## the gas-phase dissociative electron attachment e⁻ + Mg(NEt2)(OH) → Mg(NEt2)⁻ + OH
ωB97M-V//ωB97X-D3(BJ) results
remark: not checked against measurements
thermodynamic threshold (T = 0 K): 3.68 eV

## hydrogen transfer from adsorbed CH2CHC to the Si-terminated (10-11) surface of hexagonal MoSi2 to form adsorbed CHCHC
rev-vdW-DF2 results
remark: not checked against measurements
reaction energy for separately adsorbed reactants and products: -0.31 eV

## amorphous Al2O3 with 7.2 OH per nm², reaction O-H* + Mo(PhEt)2 → O-Mo(PhEt)(PhEt·H)* (Mo(PhEt)2 = bis(ethylbenzene)molybdenum) at a full inhibitor layer of ethanol (bound by EtOH + OH* → C2H5O* + H2O; 5.4 per nm²), less one molecule per cell,, 1.11 nm² cell
r2SCAN+rVV10 results
remark: not checked against measurements; a spectator ligand has slipped on or left its metal; an unconfirmed saddle; one patch of a glass that a learned potential made; the slab has a lower form
TS energy relative to separated reactants: 1.66 eV
ΔETS = ETS(with inhibitor) − ETS(without inhibitor), best site on each surface: 1.39 eV

## scission of SiCl3N(CH3)2* into SiCl2N(CH3)2* and Cl* on Si-terminated MnP-type RhSi(011) (cell axes ordered b < a < c)
harmonic transition-state theory on RPBE//rev-vdW-DF2 results
remark: the reactant is unbound in this method, so this means little
log10 of the forward rate constant in s⁻¹ at 200 °C: 5.7
log10 of the forward rate constant in s⁻¹ at 300 °C: 6.8
log10 of the forward rate constant in s⁻¹ at 400 °C: 7.7

## zincblende GaAs (F-43m), substitutional manganese impurity at the gallium site, charge state -1, 5 unpaired electrons, free-carrier scattering neglected, defect concentration 1 × 10²⁰ cm⁻³
r2SCAN + T-matrix and Boltzmann transport results
remark: this method missed its lab check on dopants that give free carriers; the defect's scattering is probably a little low; leaves out scattering by the defect's spin or reorientation
phonon thermal conductivity at 300 K with defect-induced force-constant changes but no mass difference: 30.8 W m-1 K-1

## β-Si3N4(0001) slab terminated by 6.0 NH2 and 6.0 NH per square nanometer of surface, surface N atom (bonded to 2 H and Si, and to F of the adsorbate; donating an H bond to F; level with the adsorbate-free surface's top heavy atom) beside reacted ClF3 (split into ClF2 (with no bond to the surface) and F (on N)), at a coverage of 0.67/nm²
r2SCAN ΔSCF on r2SCAN+rVV10 geometries results
remark: its lab check passed, but had no case like this; other products may be lower; less sure, as electrons probably drifted into a level that the hole pulls down
N 1s XPS binding energy referred to the vacuum level of the surface before adsorption and calibrated to a single measured peak: 406.13 eV
ΔBE(N 1s) vs. the substrate peak: 5.71 eV
core-hole screening contribution to the N 1s BE shift relative to the substrate signal: 0.47 eV

## 4H-SiC (P63mc), Zr on Si's site, 4H polytype, quasi-cubic (k) Si site, neutral
r2SCAN + T-matrix results
remark: not checked against measurements
resonant frequency of phonon–defect scattering: 4.3 THz

## Si dangling bond back-bonded to two Si and one O near the HfO2/Si(001) interface, 0.6 Å into the Si from interface 2, the lower (001) face of Si against HfO2, total charge 0, reaction: Si• + H2 → Si-H + H
RPBE results
remark: one path at one site in one model; the released atom ends up bonded, not free; the same calculation in HSE06 missed its lab check
forward reaction barrier: 0.74 eV
back-reaction barrier, Eb,rev: 0.80 eV
reaction energy, ΔE: -0.05 eV

## Al(100) slab, initially bare, with F surface coverage of 0.8 atoms per square nanometre, removal of one surface atom as AlF(g), surface area of 1.27 nm² per cell
RPBE//r2SCAN+rVV10 results
remark: not checked against measurements; an upper bound
energy cost of removal at the easiest site found, with any ligands abstracted from the surface: 1.59 eV

## Al2MgO4 spinel (Fd-3m), sodium in an interstitial position
r2SCAN with HSE06 band edges results
remark: a lower state may be missing
highest stable charge state: 1 e
lowest stable charge state q: 0.00 e

## polar o-HfO2 with 6.25% of the cations replaced by Sc and 1.56% of the O sites left vacant as compensation, coherently strained (001) film, +3% biaxial, disorder represented by one Hf30Sc2O63 quasirandom cell, single ferroelectric domain, 1-axis long, 3-axis parallel to the fluorite-referenced polarization
DFT (r2SCAN) results
remark: not checked against measurements
elastic stiffness C44: 78 GPa
elastic stiffness C55: 32 GPa
elastic stiffness C66: 81 GPa

## transition state 2 of the aqueous-phase Si(OH)3-OSiH3 + HF reaction (Si–O scission, cluster model of SiO2), no further explicit waters, etchant at 1 mol/L, associative path; at this point: Si-O breaks and H transfer
B3LYP-D4/C-PCM results
Si-O bond distance (bond to the leaving group): 1.891 Å
magnitude of the imaginary frequency ν‡: 1336 1/cm

## a-Ga2O3, Ga atom (with a share of the trapped electrons; neighbours O at 1.90, 1.90 and 1.93 Å; nearest metal Ga at 2.60 Å; 1.36 Å from the defect) at an O vacancy (charge 0; the missing O was bonded to 3 Ga; nearest metals Ga at 1.4 Å, Ga at 1.6 Å, Ga at 2.1 Å, Ga at 3.0 Å and Ga at 3.4 Å)
r2SCAN ΔSCF results
remark: not checked against measurements; a learned potential made the glass
Ga 2p core-level binding energy shift relative to the Ga average in the defect-free film: -0.33 eV

## acetylacetone (enol) adsorbed on bare rutile TiO2(110), associative (non-dissociative) adsorption at 0.87 nm⁻²
r2SCAN+rVV10 results
remark: at best metastable, as a reacted form is lower in r2SCAN+rVV10
shortest bond from adsorbate O to surface Ti: 2.16 Å
largest change in O-H bond length on adsorption: -0.026 Å
largest change in C-O bond length on adsorption: 0.024 Å
largest change in carbon-carbon bond length on adsorption: -0.015 Å

## N at the Σ27 (115)[1-10] symmetric tilt grain boundary in fcc Cu, one solute atom per 1.00 nm²
DFT (PBEsol) results
remark: the same calculation in r2SCAN missed its lab check
solute trapping energy at the most stable trap site relative to an interstitial site in bulk Cu, negative if trapped: -0.62 eV

## CoSi2 (Fm-3m), substitutional tantalum impurity at the silicon site
DFT (r2SCAN) results
q_Bader(Ta): 1.36 e
local magnetic moment on Ta: 0.0 μ_B
Ω_rel: 8.7 Å³
shortest Ta-Co interatomic distance: 2.36 Å
shortest Ta-Si interatomic distance: 2.71 Å

## Rh(C2H4)(acac)* on Rh(211), acac: acetylacetonate
rev-vdW-DF2 results
adsorbate net charge from Bader charge analysis: -0.37 e
work function change upon adsorption at one adsorbate per 1.78 nm²: -0.52 eV
wavenumber of the stiffest harmonic adsorbate mode: 3100 1/cm

## bare RuAl(110), C atom (in C2H6Si; bonded to 3 H and Si; one of 2 alike) of reacted SiMe3Cl (split into C2H6Si (on Ru), CH3 (on Ru) and Cl (on Al and Ru)), coverage 1.00 per nm²
PBEsol ΔSCF on r2SCAN+rVV10 geometries results
remark: its lab check passed, but had no case like this; other products may be lower
C 1s core-level binding energy relative to EF (calibrated against one experimental peak): 283.54 eV

## amorphous Ga-Zn oxide (Ga:Zn = 5:1), O atom (neighbours Ga at 1.80 Å (which has 4 O), Ga at 1.83 Å (3 O); 2.41 Å from the defect) at an O vacancy (charge +1; the missing O was bonded to 3 Ga; nearest metals Ga at 1.8 Å, Ga at 2.1 Å, Ga at 2.6 Å, Ga at 3.1 Å and Ga at 3.1 Å)
DFT (r2SCAN) results
remark: a learned potential made the glass; this form is never the stable one in HSE06
s-channel spin population in the atom's projector augmented-wave sphere: 0.008 electrons
atomic p spin population (PAW sphere): 0.086 electrons

## MoF6 adsorbed on bare cubic TaN(100), distorted, coverage 0.65 per nm², intact
r2SCAN+rVV10 results
remark: the thin slab distorts; the surface is metastable, as it has a lower form; at best metastable, as a reacted form is lower in r2SCAN+rVV10
Q_Bader(adsorbate), net: -1.90 e
ΔWF on adsorption: 1.43 eV

## initial complex formed between TiF4 and N2H4 in the gas phase before protolytic cleavage to Ti(NH2NH)F3 and HF, singlet spin state
PBE0-D3(BJ)//ωB97X-D3(BJ) results
remark: not checked against measurements
enthalpy at 298 K with respect to the infinitely separated reactants: -77.7 kJ/mol

## polar orthorhombic HfO2 with Ti substituting for 6.25% of the cations, coherently strained (111) film, -3% biaxial, disorder represented by one Hf30Ti2O64 quasirandom cell, single ferroelectric domain, 1-axis long, 3-axis parallel to the fluorite-referenced polarization
DFT (LDA) results
remark: not checked against measurements
elastic stiffness C11: 492 GPa
elastic stiffness C22: 436 GPa
elastic stiffness C33: 391 GPa
elastic stiffness C23: 151 GPa
elastic stiffness C13: 164 GPa
elastic stiffness C12: 217 GPa

## Cu2O(100) with 5.6×10¹⁴ cm⁻² bridging OH (copper native oxide model), bis(tert-butylimido)bis(dimethylamido)molybdenum adsorbed, A = 1.43 nm² per cell
transition-state theory on optB88-vdW//r2SCAN+rVV10 results
remark: not checked against measurements
molecular desorption activation energy from the local Arrhenius slope at 250 °C: 1.30 eV
log10 of the molecular desorption rate constant in s⁻¹ at 150 °C: 5.4
log10 of the molecular desorption rate constant in s⁻¹ at 250 °C: 8.4
log10 of the molecular desorption rate constant in s⁻¹ at 350 °C: 10.4
log10 of the molecular desorption rate constant in s⁻¹ at 450 °C: 11.8

## sigma-5 (210)[001] symmetric tilt grain boundary in fcc Ir with Sn impurity, solute coverage of one atom per 0.83 nm²
DFT (r2SCAN) results
remark: this method missed its lab check
solute segregation energy to the lowest-energy site from a substitutional site in bulk Ir (negative if bound): -1.01 eV

## Ru(0001) (clean surface), reaction Ru(cymene)(chd) → C16H21Ru* + H* (by C-H scission; Ru(cymene)(chd) = (1,3-cyclohexadiene)(p-cymene)ruthenium), A = 1.01 nm² per cell
optB88-vdW//r2SCAN+rVV10 results
remark: r2SCAN+rVV10 missed its lab check on barriers; a higher saddle may lie on the way; crowded by its periodic images; the adsorbed molecule has a nearly broken bond
ΔE‡ (from the adsorbed state): 1.00 eV

## phosphosilicate glass with one P to eight Si (modelled as Si32P4O74), reaction Si-O + HCl → Si-Cl + H-O of one molecule with one Si-O bond, at one 1.63 Å bond picked for a low transition state, with the attacked Si bonded to 4 O, and the leaving O to 2 Si at an angle of 137° to the bond
PBE0-D3(BJ) on r2SCAN+rVV10 geometries results
remark: barely checked against measurements; the glass is a bond-switching model; probably about 0.2 eV too low, to judge by coupled cluster on molecules; the highest of 2 saddles
reaction barrier measured from the free molecule and the empty glass: 0.68 eV
activation energy relative to the molecule's lowest-energy state next to the bond: 1.10 eV

## a-Al2O3 between two W(110) contacts (6.2 extra O/nm²), O atom (bonded to 2 Al at 1.79 to 1.93 Å and 2 W at 2.25 to 2.27 Å; 1.9 Å into the amorphous Al2O3 from the electrode's outer plane) in a stack
PBEsol ΔSCF on r2SCAN geometries results
remark: atoms' shifts narrowly missed their lab check; one small model of the interface; the stack has a lower, rebuilt form; the shift's zero is unsure by a few tenths of an eV
ΔEB(O 1s) relative to the a-Al2O3 average taken 3–5.5 Å from the metal electrode: -0.80 eV
O 1s ΔBE (initial state only, vs. the a-Al2O3 average taken 3–5.5 Å from the metal): 0.54 eV
O 1s binding-energy shift due to final-state effects (reference: average line in amorphous Al2O3, 3 to 5.5 Å from the metal): -1.34 eV

## O vacancy in the near-interface region of a SiO2/Si3N4 heterostructure, interface 2, depth 0.4 Å into a-Si3N4, 2 silicon neighbors
TASK results
remark: one site in one model; shallow levels aren't counted
thermodynamically stable charge state with EF at the valence band maximum of amorphous Si3N4: 2 e
stable charge state with the Fermi level at the conduction band minimum of a-Si3N4: 0.00 e

## amorphous Ga-Zn oxide (Ga:Zn = 2:1), O atom (bonded to 3 Ga; 3.19 Å from the defect) at interstitial H (charge -1; as a hydroxyl; nearest metals Ga at 2.5 Å, Ga at 2.5 Å, Zn at 2.9 Å, Ga at 3.0 Å and Ga at 3.2 Å)
DFT (r2SCAN) results
remark: such values missed their lab check; a learned potential made the glass; metals trap two of the electrons, and in HSE06 such forms are almost never as stable as charge +1; includes a lasting rearrangement of the glass
¹⁷O quadrupole coupling C_Q (eQV_zz/h): 5.26 MHz
quadrupole asymmetry parameter η: 0.36

## monoclinic HfO2 (P21/c), interstitial Hf, charge -1, spin 1/2, about C1 symmetry, nucleus: Hf with 7 O at 2.04 to 2.25 Å, 5.16 Å from the atom with the most spin
PBEsol on HSE06 geometries results
Voronoi spin population of the atom: 0.015 electrons

## rutile NiF2 (P42/mnm)
optB88-vdW//rev-vdW-DF2 results
remark: open d shells are described poorly without a U; on a k-mesh that can miss the band edges
calculated band gap: 1.5 eV
experiment: band gap 9.0 eV

## amorphous indium gallium zinc oxide (In:Ga:Zn = 2:1:2 in atomic ratio) with interstitial oxygen, site average, EF at the conduction-band edge, referenced to ½O2
hybrid DFT (HSE06) results
remark: a learned potential made the glass; not checked against measurements, and a related check on crystals missed
ΔEf (charge 0): 0.89 eV
ΔEf (charge -2): -0.55 eV